First-principles data

a freestanding anatase (I41/amd) TiO<sub>2</sub> (101) slab with 5 cation layers (clean slab) was studied in PBEsol on r2SCAN+rVV10 geometries (remark: not checked against measurements; these methods wrongly put other TiO2 phases below rutile), where its energy above the bulk P42/mnm rutile phase equals 80.0 meV per cation and its bulk energy of the corresponding polymorph with respect to rutile (P42/mnm) equals -63.4 meV per cation.